lanthanum ditelluride (space group Pma2, orthorhombic), (100) slab, d_slab = 15.8 Å by PBEsol => work function φ 4.4 eV
tantalum iridium silicide TaIrSi₂ (space group Pmn2₁, orthorhombic), (100) slab, d_slab = 4.1 Å by PBE => E_vac − E_VBM 4.8 eV
nickel tin antimonide Ni₃Sn₂Sb₂ (space group C2/m, monoclinic), (001) slab, d_slab = 15.3 Å by PBEsol => average distance from each atom to its closest neighbor 2.556 Å, geometric slab thickness excluding atomic radii 13.44 Å, smallest interatomic separation 2.440 Å
trigonal Te (space group P3121), (0001) surface, 6.0 Å film by revTPSS => E_vac − E_VBM 5.6 eV [experiment: Te (P3121): ionisation energy 4.9 eV (sum of gap and electron affinity)]
Ni-Al compound Ni₃Al₄ (space group C2/m, monoclinic), (110) slab, d_slab = 7.2 Å by PBEsol => work function φ 4.2 eV
wurtzite zinc monoxide (space group P6₃mc, hexagonal), (101̄0) slab, d_slab = 5.6 Å by PBE+D3+U (remark: doubtful: it includes the strain energy of another functional's geometry) => surface energy 1.1 J/m2
lanthanum lutetium oxide La₃LuO₆ (space group Cm, monoclinic), (010) slab, d_slab = 3.8 Å by r2SCAN => electron affinity 1.1 eV
InAl₂AsBi₂ (space group Cm, monoclinic), (010) slab, d_slab = 4.5 Å by PBEsol (remark: doubtful: it includes the strain energy of another functional's geometry) => surface energy 0.4 J/m2
hafnium zirconium titanium oxide HfZrTi₂O₈ (space group Pm, monoclinic), neutral Ti monovacancy (site 1 of 2), 24-atom host supercell by PBEsol => total spin moment per cell 2 Bohr magnetons
Li-Mg compound LiMg₂ (space group P3̄m1, trigonal), Ag dopant on a Mg site (next to 12 Mg), site fraction 1/16 by PBEsol => a 3.123 Å, cell parameter along the c axis 14.98 Å, average nearest-neighbor distance at the 12-coordinate dopant site 3.087 Å, lattice volume change on a per-atom basis -2.688 %
diamond-cubic Ge (space group Fd-3m), neutral Ge vacancy, 32-atom cell by PBE (remark: doubtful) => total spin moment per cell 0.009 Bohr magnetons
Ga₅P₂As₃ (space group Imm2, orthorhombic), (100) slab, d_slab = 3.9 Å by PBEsol => E_vac − E_VBM 5.4 eV
Co-Pt-Ni compound Co₃Pt₃Ni₂ (space group R3m, rhombohedral) by PET-OMat-S (machine-learned potential) => bulk modulus B0 195 GPa
Hf3ZnCo2Ga3 (space group P-6) by PET-OMat-S (machine-learned potential) => bulk modulus B0 135 GPa
Mg5ZnO6 (space group Cmmm), neutral Mg vacancy (site 2 of 3), 24-atom cell by LDA => calculated widest gap in the density of states around EF 3.330 eV, calculated occupied-unoccupied gap 0.000 eV
arsenious sulfide (space group P2₁/c, monoclinic), two-dimensional structure, 2 monolayers by r²SCAN+rVV10 => calculated energy band gap 2.0 eV [experiment: bulk As2S3 (monoclinic, P21/c): band gap 2.5 eV]
GeBi₃SbTe₇ (space group P3m1, trigonal), neutral Bi on the Te site (site 2 of 7), 36-site supercell, all Δμ = 0 relative to the elemental phases by SevenNet-l3i5 (machine-learned potential) (remark: doubtful: it includes the strain energy of another functional's geometry) => E_form 0.9 eV
Sn₄TeS₃ (space group Pm3̄m, cubic) by r2SCAN => formation energy from the elements -0.3 eV per atom
Ni-In compound NiIn₂ (space group I4/mcm, tetragonal) by RPBE (remark: doubtful: it includes the strain energy of another functional's geometry) => formation energy from the elements -0.1 eV per atom
barium tantalum oxide BaTaO₃ (space group Pm3̄m, cubic), Ca dopant on a Ba site, site fraction 1/8 by PBEsol (remark: doubtful: it includes the strain energy of another functional's geometry) => substitution energy 0.8 eV
indium aluminum gallium nitride In₃AlGa₂N₆ (space group P31m, trigonal), (101̄0) slab, d_slab = 5.1 Å by r2SCAN => E_vac − E_VBM 5.4 eV
Pt2STe (space group R3m) by LDA => softest optical mode frequency at q = 0 (negative if unstable) 107.2 cm^-1
tantalum platinum sulfide Ta₃PtS₈, two-dimensional structure by PBE => average distance from each atom to its closest neighbor 2.467 Å, height difference Δz between the highest and lowest atoms 2.989 Å, a 6.872 Å, average distance from Ta to its 6 nearest neighbors 2.479 Å, average distance from Pt to its 6 nearest neighbors 2.457 Å
Si₂CGe (space group R3m, rhombohedral), (112̄0) slab, d_slab = 5.3 Å by PW91 (remark: doubtful: it includes the strain energy of another functional's geometry) => surface energy 1.2 J/m2